Ta2TiSnS8 [P-1] / HSE06+D3(BJ) / DOS near E$_{F}$ (about ±0.4 eV): 0.344 states/eV per atom / Γ-point frequency of the computational cell's topmost phonon branch: 368.6 cm⁻¹